Q: What does r2SCAN give for orthorhombic Ti3SiB [Cmcm]?
A: The B_0 is 151 GPa.

Q: What does PET-MAD-S 1.6 (machine-learned potential) give for Ag6CdGa [P4/mmm]?
A: The B_0 is 79 GPa.

Q: What does MACE-MPA-0 (machine-learned potential) give for orthorhombic Ni6PdPt2Fe3 [Pmm2]?
A: The B_0 is 203 GPa.

Q: What does PBEsol give for cubic TaGaBa2O6 [Fm-3m]?
A: The B_0 is 169 GPa.

Task: estimate the PBEsol result for 3R-calcium digermanide.
Answer: B_0 55 GPa

Q: What does r2SCAN give for orthorhombic Be2Cd3S5 [Imm2]?
A: The B_0 is 72 GPa.

Q: What does PBEsol give for trigonal Cu4Ca3Sr [P3m1]?
A: The B_0 is 30 GPa.

Q: What does PET-OMat-S (machine-learned potential) give for CsNaTlBi [R3m]?
A: The B_0 is 11 GPa.

Task: estimate the PBEsol result for triclinic Ga3InLa4O12 [P-1].
Answer: B_0 165 GPa

Task: estimate the PBEsol result for trigonal GaB2NP2 [P3m1].
Answer: B_0 167 GPa

Q: What does PET-OMat-S (machine-learned potential) give for orthorhombic Au5Mo3 [Cmmm]?
A: The B_0 is 163 GPa.

Q: What does PET-OMat-S (machine-learned potential) give for tetragonal Al4Pd5Lu [P4/mmm]?
A: The B_0 is 132 GPa.

Task: estimate the HSE06 result for tetragonal PdNb [P4/nmm].
Answer: B_0 204 GPa

Task: estimate the LDA result for Rn [Fm-3m] (started as R-3m).
Answer: B_0 7 GPa

Task: estimate the SevenNet-l3i5 (machine-learned potential) result for tetragonal Cd3BN3 [P4/mmm].
Answer: B_0 91 GPa

Q: What does SevenNet-0 (machine-learned potential) give for cubic AgCo2S4 [Fd-3m]?
A: The B_0 is 97 GPa.

Task: estimate the SevenNet-l3i5+D3(BJ) (machine-learned potential) result for GaAsO4 [C2221].
Answer: B_0 21 GPa

Q: What does MACE-MPA-0 (machine-learned potential) give for tetragonal Al5Cu3NiPt [P4mm]?
A: The B_0 is 144 GPa.

Q: What does PET-MAD-S 1.6 (machine-learned potential) give for triclinic GaAl3N3P [P1]?
A: The B_0 is 158 GPa.

Q: What does r2SCAN give for tetragonal Ag2V3 [I4/mmm] (constrained to the Ti3Ag2 lattice)?
A: The B_0 is 56 GPa.

Q: What does PET-OMat-S (machine-learned potential) give for monoclinic AlGa6N2P5 [Cm]?
A: The B_0 is 89 GPa.

Q: What does PBEsol give for tetragonal Ni2TaAl [P4/mmm]?
A: The B_0 is 201 GPa.

Q: What does Stillinger-Weber (force field) give for Cd6SSe4Te [P3m1]?
A: The B_0 is 52 GPa.

Q: What does PBEsol give for FeV2InN [P4/mmm] (on the lattice of FeCo2InN)?
A: The B_0 is 317 GPa.

Q: What does PET-OMat-S (machine-learned potential) give for tetragonal PdGaZn2Zr8 [P422]?
A: The B_0 is 97 GPa.

Q: What does MACE-MPA-0 (machine-learned potential) give for hexagonal Al3Fe2RhZr3 [P-62m]?
A: The B_0 is 117 GPa.

Q: What does r2SCAN give for tetragonal AuIr2Zr [P4/mmm] (remark: doubtful)?
A: The B_0 is 247 GPa.

Q: What does HSE06 give for trigonal Pb2SrTe3 [P-3m1] (constrained to the SrSn2Te3 lattice)?
A: The B_0 is 47 GPa.

Q: What does PET-OMat-S (machine-learned potential) give for CoNi3 [P4/nmm]?
A: The B_0 is 193 GPa.

Q: What does PBEsol give for tetragonal Sn3GaIr4La2 [P-4m2]?
A: The B_0 is 141 GPa.

Q: What does MACE-MPA-0 (machine-learned potential) give for Pd2NiSiGe2 [P-4m2]?
A: The B_0 is 127 GPa.

Task: estimate the PET-OMat-S (machine-learned potential) result for Nb2CoCu [I4/mmm].
Answer: B_0 175 GPa